Simulation summary

Task: estimate the hybrid DFT (HSE06) result for Ge incorporated on the In sublattice (8-fold site) in Sr$_{3}$Mg$_{2}$In$_{9}$ [C2/m, #12] (1 in 18).
Answer: density of states within about 0.4 eV of the Fermi level 0.336 states/eV per atom

Task: estimate the PBEsol+DMFT result for a CoPd$_{2}$(001) slab [Immm, #71] (4.0 Å film).
Answer: largest lasting moment of a d shell in the paramagnet 1.931 μB and largest instantaneous moment of a d shell 2.000 μB

Q: What does DFT (PBEsol) give for FrK$_{2}$As [Fm-3m, #225]?
A: The bulk modulus is 15 GPa.

Task: estimate the hybrid DFT (HSE06) result for a Ca$_{2}$CdSb$_{2}$(100) slab [Pnma, #62] (10.7 Å film).
Answer: ionization energy 3.42 eV